gas-phase dissociative ionization e⁻ + CoCp(vtms) → Co(vtms) + Cp⁺ + 2 e⁻, vtms: vinyltrimethylsilane by r2SCAN-D4//ωB97X-D3(BJ) (remark: not checked against measurements; a ground state's spin is unsure) => thermodynamic threshold energy at 0 K 12.19 eV
the gas-phase dissociative electron attachment e⁻ + V(NtBu)Br3 → V(NtBu)Br2⁻ + Br by ωB97M-V//ωB97X-D3(BJ) (remark: not checked against measurements; far from the other functionals; the double hybrid and the other functionals disagree) => thermodynamic threshold energy at 0 K 0.00 eV
gas-phase dissociative ionization e⁻ + AlCl2(SMe) → AlCl2 + SMe⁺ (rearranged) + 2 e⁻ by PBE0-D3(BJ)//ωB97X-D3(BJ) (remark: not checked against measurements) => thermodynamic threshold energy at 0 K 11.65 eV
dissociative electron attachment to gas-phase Cr(CO)₅(PF₃) producing Cr(CO)₅⁻ and PF₃ by ωB97M-V//ωB97X-D3(BJ) (remark: not checked against measurements) => thermodynamic threshold energy at 0 K -0.23 eV
gas-phase dissociative ionization e⁻ + HfCl(NMe2) → HfCl + NMe2⁺ (rearranged) + 2 e⁻ by B2GP-PLYP-D3(BJ)//ωB97X-D3(BJ) (remark: not checked against measurements; the spin-orbit correction may lower a closed shell slightly too much; spin-contaminated) => thermodynamic threshold energy at 0 K 9.98 eV
gas-phase dissociative electron attachment e⁻ + BPhCl2 → BPhCl⁻ + Cl by B2GP-PLYP-D3(BJ)//ωB97X-D3(BJ) (remark: not checked against measurements; a ground state's spin is unsure) => thermodynamic threshold energy at 0 K 4.47 eV
gas-phase dissociative ionization e⁻ + SbH(NEtMe)2 → Sb(NEtMe)2⁺ + H + 2 e⁻ by PBE0-D3(BJ)//ωB97X-D3(BJ) (remark: not checked against measurements) => thermodynamic threshold energy at 0 K 8.48 eV
gas-phase dissociative ionization e⁻ + YCl3(NMe3) → YCl3⁺ + NMe3 + 2 e⁻ by PBE0-D3(BJ)//ωB97X-D3(BJ) (remark: not checked against measurements) => thermodynamic threshold energy at 0 K 12.12 eV